The etch step (*Si)2(*SiF)SiF → the surface without it + SiF2(g) (SiF2 leaving, with its neighbour's F; biaxially strained by -2%) on Si(100)-(2×1), with one F on each dimer atom (1.14 nm² cell) was studied in r2SCAN+rVV10 (remark: its k-points omit Γ, so the gap may be too wide), where its calculated HOMO–LUMO gap of the thin slab before the step, including surface states equals 1.41 eV.